DFT results

When the initial uptake of HfI4 after the inhibitor (dimethylamino)trimethylsilane (100 Pa; a full layer wherever it stays) on bare W(110) versus amorphous SiO2 with 4.1 OH per nm² (precursor at 10 Pa) is calculated with transition-state theory on rev-vdW-DF2//r2SCAN+rVV10 (no better than guessing on published processes) (remark: this method missed its lab check on sticking probabilities; first steps on ideal surfaces, not a film's selectivity; one patch of a glass that a learned potential made; the reference surface relaxed to a lower form; the slab has a lower form; this approach missed its lab check on selectivity; uptake on SiO2 may be too high; uptake on W(110) is rough), the log10 of the uptake rate ratio of W(110) to SiO2 at 150 °C is 22.4 and the log10 of the uptake rate ratio of W(110) to SiO2 at 250 °C is 18.2.